r²SCAN predicts that BaOs2Si2 (No. 139) has a ΔH_f of -0.5 eV atom⁻¹.
HSE06+D3 predicts that Bi2SnTe4 (R-3m) has a ΔH_f of -0.3 eV atom⁻¹. As measured, Bi2SnTe4 (R-3m) has a formation enthalpy of -170.5 kJ/mol (298 K, EMF).
r²SCAN predicts that MnP-type ruthenium monophosphide (spin-restricted) has a ΔH_f of -0.6 eV atom⁻¹.
r²SCAN gives YZr3Mn4Fe16 (P-43m) a ΔH_f of -0.1 eV atom⁻¹.
r2SCAN+rVV10 gives TiReO4 (No. 13) a ΔH_f of -2.4 eV atom⁻¹.
optB86b-vdW predicts that Ca2Th2N3 (No. 166) has a ΔH_f of -1.4 eV atom⁻¹.
r²SCAN predicts that MgNb6O16 (No. 6) has a ΔH_f of -2.9 eV atom⁻¹.
r²SCAN predicts that Lu3O4F (No. 15) has a ΔH_f of -3.8 eV atom⁻¹.